{"formula": "GaN3Sc2", "sg": "I4/mmm, No. 139", "case": "uniaxial strain ε = -4.5% along [001]", "xc": "PBEsol", "remark": "doubtful: the gap is so narrow that the bands may be inverted", "harmonic average of the effective mass of holes over crystal directions [m_0]": 0.367}
{"formula": "Heusler InPd2Sc", "xc": "rev-vdW-DF2", "average volume per atom [Å^3/atom]": 17.6}